First-principles data

formula  space group  method  formation energy per atom [eV/atom]
NaY2NbO6  R3  r2SCANh  -3.30